DFT results

formula  functional  result
CdP2(100) [Pna21] covered by CuCl(110) [F-43m], fit 3  r2SCAN+rVV10 with HSE06 band edges  valence band discontinuity ΔEv (positive if higher in CuCl) -0.247 eV; conduction band discontinuity ΔEc (positive if higher in CuCl) -0.000497 eV
ZnAl2O4(110) [Fd-3m] covered by GaAs(110) [F-43m]  r2SCAN+rVV10 with HSE06 band edges  valence band discontinuity ΔEv (positive if higher in GaAs) 3.46 eV; conduction band discontinuity ΔEc (positive if higher in GaAs) -1.27 eV
Rb2S3(010) [Cmc21] covered by NaCl(100) [Fm-3m]  r2SCAN+rVV10 with HSE06 band edges  valence band discontinuity ΔEv (positive if higher in NaCl) -3.34 eV; conduction band discontinuity ΔEc (positive if higher in NaCl) 0.947 eV
Rb2PtS2(001) [Immm] covered by BaO(100) [Fm-3m]  r2SCAN+rVV10 with HSE06 band edges  valence band discontinuity ΔEv (positive if higher in BaO) -0.703 eV; conduction band discontinuity ΔEc (positive if higher in BaO) 0.114 eV